Calculated properties

We ran r2SCAN on nitrogen replacing oxygen next to an oxygen-site vacancy in β-gallium oxide (first O site 4-coordinate by Ga, mean 2.01 Å, second O site 3-coordinate by Ga, mean 1.87 Å, spin-only moments 0 μB (charge +3) and 1 μB (charge +2)) (remark: the pair isn't bound at some charges; one charge would lose its carrier to a band; from an extrapolated curve; such barriers missed their lab check, and real ones can be far lower) and found that its classical barrier to electron trapping by the defect in charge state +3, from configuration-coordinate curves is 0.02 eV.

We ran r2SCAN on an O atom (bonded to 1 In and 3 Zn; 2.76 Å from the defect) at an O vacancy holding one H (charge -1; as H on metal; the missing O was bonded to 1 Ga and 3 Zn; nearest metals Zn at 1.9 Å, Zn at 2.0 Å, Ga at 2.1 Å, Zn at 2.7 Å and Ga at 2.8 Å) in non-crystalline In–Ga–Zn oxide with [In]:[Ga]:[Zn] = 1:3:6 (remark: such values missed their lab check; a learned potential made the glass; metals trap two of the electrons, and in HSE06 such forms are almost never as stable as charge +1) and found that its C_Q (e²qQ/h) of ¹⁷O is -1.06 MHz and its asymmetry η_Q of the quadrupole coupling tensor is 0.38.

When lithium replacing aluminum next to scandium replacing aluminum in wurtzite aluminum nitride (space group P63mc) (charge +1, spin 3/2, about Cs symmetry, nucleus: N with 2 Al at 1.86 Å, 1 Li at 1.99 Å and 1 Sc at 2.03 Å, 3.28 Å from the atom with the most spin) is calculated with r2SCAN on HSE06 geometries, the C_Q(¹⁴N) is 1.79 MHz and the spin density integrated over the atom's Voronoi cell is 0.302 electrons.

We ran r2SCAN on Al on C's site next to B on C's site in C (space group Fd-3m) (charge -1, C3v symmetry) and found that its mean B–C distance (defect B to 3 C neighbours) is 1.530 Å and its total magnetic moment (spin contribution) is 1 μB.

When the sublimation 1/2 Ti2(C7H17N2O)4O2(s) → TiC14H34N4O3(g) (C7H17N2O has SMILES CN(C)CC([O-])CN(C)C) (type: molecular crystal, space group: C2/c, Z (primitive): 2, model: ordered (actual crystal disordered)) is calculated with r2SCAN+rVV10//rev-vdW-DF2 (remark: the same calculation in rev-vdW-DF2 missed its lab check on differences between like compounds), the static-lattice sublimation energy is 225.9 kJ/mol and the ΔH_sub(298 K) estimated as ΔE_static − 2RT is 221.0 kJ/mol.

When hafnium replacing lanthanum next to strontium replacing lanthanum in A-lanthanum oxide (charge +1, spin 1/2, about C1 symmetry, nucleus: Sr with 6 O at 2.41 to 2.76 Å, part of the defect, 5.46 Å from the atom with the most spin) is calculated with PBEsol on HSE06 geometries (remark: a lower, rearranged state exists), the ⁸⁷Sr quadrupole coupling e²Qq/h is 74.7 MHz and the spin density integrated over the atom's Voronoi cell is 0.000 electrons.

We ran RPBE on r2SCAN geometries on cadmium replacing aluminum in cubic nickel monoaluminide (space group Pm-3m) (rich limits from the elemental reference phases or the onset of spontaneous vacancy formation, neglecting secondary compound phases) (remark: not checked against measurements) and found that its solution energy of Cd under Ni-rich conditions, relative to bulk Cd is 0.50 eV and its solution energy of Cd under Al-rich conditions, relative to bulk Cd is 1.54 eV.

We ran RPBE ΔSCF on r2SCAN+rVV10 geometries on an O atom (bonded to C, and to 3 Co of the surface) of intact adsorbed acetone on bare (0001)-oriented cobalt surface (coverage 1.19 × 10¹⁴ cm⁻²) (remark: not checked against measurements) and found that its core-level O 1s binding-energy shift (relative to O bonded to C in gaseous acetone, after adding the adsorbate-free surface's work function) is -1.51 eV.

When a Ta atom (in C12H29N3Ta; bonded to 3 N, and to N of the surface) of the adsorbed product of the step N-H* + Ta(NtBu)(NEt2)3 → N-Ta(NtBu)(NEt2)2* + HNEt2 on (0001) surface of β-Si3N4 with NH2 and NH coverages of 6.0 and 6.0 nm⁻² (coverage 0.67 × 10¹⁴ cm⁻²) is calculated with r2SCAN ΔSCF on r2SCAN+rVV10 geometries (remark: not checked against measurements; the product may have lower forms; less sure for a transition metal in a compound), the core-level Ta 4f7/2 binding-energy shift (relative to Ta bonded to 4 N in gaseous Ta(NtBu)(NEt2)3) is -0.57 eV, the initial-state part of the Ta 4f7/2 shift (relative to Ta bonded to 4 N in gaseous Ta(NtBu)(NEt2)3) is 0.18 eV and the final-state (screening) part of the Ta 4f7/2 shift (relative to Ta bonded to 4 N in gaseous Ta(NtBu)(NEt2)3) is -0.75 eV.

When the reaction TiI* → Ti* + I* on Al-terminated γ-TiAl(110) precovered with 17.5 Al per nm² (1.37 nm² cell) is calculated with harmonic transition-state theory on RPBE//rev-vdW-DF2, the log10(k_1/s⁻¹), forward step, T = 200 °C is 1.2, the log10(k_1/s⁻¹), forward step, T = 300 °C is 3.1, the log10(k_1/s⁻¹), forward step, T = 400 °C is 4.5 and the log10 of the reverse rate constant in s⁻¹ at 300 °C, per site at unit coverages is 9.8.

When an O atom (bonded to 3 In and 1 Ga; 2.88 Å from the defect) at interstitial H (charge -1; as a hydroxyl; nearest metals In at 2.6 Å, Zn at 2.6 Å, Zn at 2.6 Å, In at 2.7 Å and In at 2.8 Å) in amorphous In-Ga-Zn oxide (In:Ga:Zn = 2:1:2) is calculated with r2SCAN (remark: not checked against measurements; a learned potential made the glass; it may ionize in a larger cell; metals trap two of the electrons, and in HSE06 such forms are almost never as stable as charge +1; without the cell's charged background, about 0.2 eV higher per unit of positive charge; with the core hole its sign may differ), the initial-state contribution to the O 1s binding energy shift from the average over O atoms in the defect-free film is 0.41 eV and the initial-state O 1s core-level binding energy shift relative to the same atom in the defect-free structure is -0.32 eV.

We ran r2SCAN+rVV10 on the reaction Zn-O + NH3 → Zn-NH2 + H-O of one molecule with one Zn-O bond in amorphous InGaZnO4 (at one 1.97 Å bond picked for a low transition state, with the attacked Zn bonded to 5 O, and the leaving O to 2 Zn, 1 Ga and 1 In at angles of 91°, 104° and 148° to the bond, before the molecule comes) (remark: a learned potential made the glass) and found that its attacked-Zn Bader charge is 1.31 e and its Bader charge on the leaving O atom is -1.30 e.

When an In atom (with a share of the trapped electrons; neighbours O at 2.13, 2.15, 2.18 and 2.20 Å; nearest metal In at 2.77 Å; 2.04 Å from the defect) at an O vacancy with one H 2.6 Å away (charge -1; as H on metal; the missing O was bonded to 3 In; the metals nearest to the vacant site are In at 1.5 Å, In at 2.0 Å, In at 2.3 Å, Ga at 3.1 Å and Zn at 3.2 Å) in non-crystalline In–Ga–Zn oxide with [In]:[Ga]:[Zn] = 2:3:1 is calculated with HSE06 on r2SCAN geometries (remark: such values missed their lab check, which had only other elements; a learned potential made the glass; metals trap two of the electrons, and in HSE06 such forms are almost never as stable as charge +1), the nuclear quadrupole interaction constant C_Q(¹¹⁵In) is 185 MHz and the asymmetry η_Q of the quadrupole coupling tensor is 0.33.

When an O atom (of a hydroxyl; neighbours Zn at 2.09 Å (which has 4 O), In at 2.16 Å (6 O), In at 2.32 Å (5 O); H at 0.995 Å; 1.0 Å from the defect) at interstitial H (charge +1; as a hydroxyl; nearest metals Zn at 2.5 Å, Zn at 2.5 Å, In at 2.7 Å, In at 2.7 Å and In at 2.7 Å) in non-crystalline In–Ga–Zn oxide with [In]:[Ga]:[Zn] = 1:1:2 is calculated with r2SCAN ΔSCF (remark: a learned potential made the glass; includes a lasting rearrangement of the glass; without the cell's charged background, about 0.2 eV higher per unit of positive charge), the O 1s BE shift vs. mean O BE of the defect-free film is 1.13 eV.

We ran harmonic transition-state theory on RPBE//rev-vdW-DF2 on the formation of HCO* and OH* from HCOOH* on iridium (111) precovered with CO at an areal density of 7.8 × 10¹⁴ cm⁻² (surface cell area 1.03 nm²) (remark: the layer rearranges into a higher form than its reference, and a lower one may exist; the reactant is unbound in this method, so this means little) and found that its log10(k_1/s⁻¹), forward step, T = 200 °C is 1.9, its log10(k_1/s⁻¹), forward step, T = 300 °C is 3.7 and its log10(k_1/s⁻¹), forward step, T = 400 °C is 4.9.

When the dissociation of adsorbed CH3CH2I into adsorbed C2H5 and I on the Ru(0001) surface precovered with 1.9 MeCp ligands per nm² (surface cell area 1.59 nm²) is calculated with harmonic transition-state theory on RPBE//rev-vdW-DF2 (remark: further bonds break past the saddle), the log10(k_1/s⁻¹), forward step, T = 200 °C is 10.7, the log10(k_1/s⁻¹), forward step, T = 300 °C is 11.1, the log10(k_1/s⁻¹), forward step, T = 400 °C is 11.3 and the log10 of the reverse rate constant in s⁻¹ at 300 °C, per site at unit coverages is 0.2.

When the band of the antisymmetric C-H stretch of CH3 bonded to Si (6 modes per cell) at the reacting site after the step S-H* + SiMe3(NMe2) → S-SiMe3* + HNMe2 on mixed adlayer of H2S, SH and H on sphalerite-structure ZnS(110), formed by adsorbing one molecule per top-layer Zn and dissociating a third of the molecules (cell area 1.2 nm²) is calculated with rev-vdW-DF2 (remark: the product may have lower forms), the intensity-weighted ⟨ν̃_harm⟩ is 3014 cm^-1.

We ran LAK on r2SCAN geometries on an O atom (bonded to 2 Ga and 1 Zn; to 2 Ga and 2 Zn without the defect; 3.12 Å from the defect) at an O vacancy (charge +2; the missing O was bonded to 1 Ga and 3 Zn; nearest metals Ga at 2.2 Å, Zn at 2.7 Å, Zn at 2.8 Å, Zn at 2.8 Å and Zn at 3.1 Å) in amorphous oxide of Ga and Zn in the atomic ratio 1:1 (remark: such values missed their lab check; a learned potential made the glass; includes a lasting rearrangement of the glass) and found that its C_Q (e²qQ/h) of ¹⁷O is 5.80 MHz.

We ran ωB97M-V/C-PCM//B3LYP-D4 on oxidation by aqueous H2O2 of the Si–H bond in SiGe modeled as a SiH(GeH3)(OH)–H cluster (explicit solvation by 3 extra waters, 1 molar etchant, oxidation in more than one elementary step) (remark: this method missed its lab check; the change with temperature is unreliable) and found that its log₁₀(k_TST/s⁻¹) per bond (80 °C, [etchant] = 1 M) is -8.6.

When indium replacing gallium next to a nitrogen-site vacancy in wurtzite gallium nitride (space group P63mc) (charge +2, spin 1/2, about Cs symmetry, nucleus: N with 3 Ga at 1.92 to 1.95 Å and 1 In at 2.11 Å, 2.11 Å from the atom with the most spin) is calculated with r2SCAN on HSE06 geometries, the C_Q(¹⁴N) is 0.70 MHz and the spin density integrated over the atom's Voronoi cell is 0.051 electrons.

We ran rev-vdW-DF2//r2SCAN+rVV10 on the etch step HCl(g) → Cl (on 1 Hf) + H (on 1 O), with the surface's Hf-F and Hf-F formed, and O-Hf and Hf-F parted (HCl splitting its H-Cl bond, starting over Hf and O) on m-HfO2(-111) fluorinated to 18.3 F per nm² (1.31 nm² surface cell) (remark: not checked against measurements; the surface is metastable, as it has a lower form) and found that its initial-state adsorption energy E_ads (negative values indicate binding) is -0.29 eV and its reaction energy from the separated reactants to the product is 0.75 eV.

When iridium replacing aluminum in alpha-alumina (charge -3, spin 1/2, about C1 symmetry, nucleus: O with 4 Al at 1.79 to 2.08 Å, 2.84 Å from the atom with the most spin) is calculated with PBEsol on HSE06 geometries (remark: this charge is never the stable one), the ¹⁷O Fermi contact term is -7.30 MHz, the electron–nuclear dipolar coupling constant T for ¹⁷O (A∥ = A_iso + 2T) is -2.14 MHz, the ¹⁷O nuclear quadrupole coupling e²Qq/h is 2.63 MHz and the spin density integrated over the atom's Voronoi cell is 0.011 electrons.

We ran r2SCAN on diffusion of the pair of substitutional S and a vacancy on Al sites along the coincidence interface of Al3Sc(111) with Si-terminated 3C-SiC(111) (surface cell ratio 4:13, misorientation 13.9°, ε1 = 4.1% and ε2 = 4.1% in SiC) (remark: this method missed its lab check; an idealized interface; a lower path may exist) and found that its migration energy along [10-1] is 2.01 eV, its migration energy along [-12-1] is 2.01 eV, its lowest activation energy for migration along the boundary minus that in the bulk is 0.61 eV and its migration barrier in the easiest direction minus the bulk's, plus the segregation energy is -1.67 eV.

When c-BN:Be (F-43m) with Be_B on 1.56% of B sites, 1.3×10²¹ cm⁻³ (neutral dopants arranged periodically, fixed undoped r2SCAN cell, without spin-orbit interaction) is calculated with TASK on r2SCAN geometries (remark: the same calculation in HSE06 missed its lab check), the calculated Δ(E_C − E_V) of the pristine host with the same density p of jellium-compensated holes is 0.029 eV, the optical mass m_opt with the acceptors replaced by host atoms and jellium at the same hole count is 0.674 mₑ and the unscreened plasma energy of the undoped host at the same hole concentration with a jellium background is 1.65 eV.

When an In atom (with a share of the trapped electrons; neighbours O at 2.13, 2.16, 2.23, 2.31 and 2.45 Å; nearest metal Ga at 2.72 Å; 1.86 Å from the defect) at an O vacancy (charge 0; the missing O was bonded to 2 In and 1 Ga; nearest metals Ga at 1.7 Å, In at 1.9 Å, In at 2.4 Å, In at 3.0 Å and Ga at 3.1 Å) in amorphous oxide of In and Ga in the atomic ratio 2:1 is calculated with r2SCAN (remark: such values missed their lab check, which had only other elements; a learned potential made the glass), the nuclear quadrupole interaction constant C_Q(¹¹⁵In) is 318 MHz and the asymmetry η_Q of the quadrupole coupling tensor is 0.34.

When a Zn atom (bonded to 4 O; 2.68 Å from the defect) at an O vacancy (charge 0; the missing O was bonded to 3 In and 1 Zn; nearest metals In at 1.6 Å, In at 2.1 Å, In at 2.4 Å, Zn at 2.7 Å and In at 3.7 Å) in amorphous oxide of In and Zn in the atomic ratio 2:1 is calculated with LAK on r2SCAN geometries (remark: such values missed their lab check; a learned potential made the glass; it may ionize in a larger cell), the electric quadrupole interaction constant C_Q(⁶⁷Zn) is 36.1 MHz.

We ran r2SCAN on an O atom (bonded to 2 In and 1 Ga; to 3 In and 1 Ga without the defect; 3.66 Å from the defect) at interstitial H (charge -1; as a hydroxyl; nearest metals Ga at 2.5 Å, Ga at 2.6 Å, In at 2.7 Å, In at 3.2 Å and Ga at 3.2 Å) in amorphous oxide of In and Ga in the atomic ratio 1:2 (remark: such values missed their lab check; a learned potential made the glass; metals trap two of the electrons, and in HSE06 such forms are almost never as stable as charge +1) and found that its C_Q (e²qQ/h) of ¹⁷O is 5.46 MHz and its asymmetry η_Q of the quadrupole coupling tensor is 0.30.

We ran HSE06 on r2SCAN geometries on a Zn atom (bonded to 5 O; 3.11 Å from the defect) at interstitial H (charge +1; as a hydroxyl; nearest metals In at 2.5 Å, In at 2.6 Å, Zn at 2.6 Å, In at 2.7 Å and Zn at 2.7 Å) in amorphous In-Ga-Zn oxide (In:Ga:Zn = 5:1:3) (remark: such values missed their lab check; a learned potential made the glass) and found that its electric quadrupole interaction constant C_Q(⁶⁷Zn) is -21.1 MHz.

When Al–O bond cleavage in the aluminum silicate cluster model Al(OH)2(H2O)–OSi(OH)3 by HF with H3O⁺ in aqueous solution (via initial addition of the incoming ligand to the metal, 1 M etchant as a preformed complex, 3 added explicit waters) is calculated with ωB97M-V/SMD//B3LYP-D4 (remark: this method missed its lab check; includes the metal's uptake of water; the metal may hold too few waters; forms with a further bridge, which can be much lower, were left out), the ΔG of the reactant complex vs. separated reactants (25 °C) is -66.5 kJ/mol and the free energy at 25 °C of the third activated complex (cleavage of the Al-O bond) with the separated reactants taken as zero is -36.6 kJ/mol.

When a free-standing [100] NW (diameter 0.75 nm) of tetragonal Ru2Al3 (space group I4/mmm) (10 atoms per unit cell, composition Al6Ru4, T = 300 K, transport along the wire axis) is calculated with PBEsol on rescaled r2SCAN geometries (remark: not checked against measurements; functionals differ widely on its moments), the ballistic Landauer conductance is 5.48 G₀, the conductance per unit cross-section in the ballistic limit is 0.968 ×10¹⁵ S/m², the (G_bal/A)/(G_bal/A)_bulk is 1.97 and the conductivity relative to bulk at the same constant relaxation time is 1.24.

When Sb migration by the interstitial mechanism in Ta4N5 (space group I4/m) is calculated with r2SCAN (remark: not checked against measurements; a lower, disordered structure isn't counted; a lower resting form isn't counted; a lower path may be missing), the migration energy along [001] is 3.94 eV, the upper bound on the barrier to 3D long-range migration, E_m is 4.34 eV, the solution energy at the highest saddle point, relative to bulk Sb is 11.39 eV and the migration barrier for purely interstitial diffusion, without occupying a host lattice site is 3.74 eV.

We ran ωB97M-V with measured sublimation enthalpies and rev-vdW-DF2's formation energy of the solid on the formation of solid Mo3Si via 3 MoBr4(g) + 13 SiCl4(g) + 8 H2(g) → Mo3Si(s) + 12 SiBrCl3(g) + 16 HCl(g) (remark: this method missed its lab check) and found that its 298 K reaction enthalpy is 1.67 eV.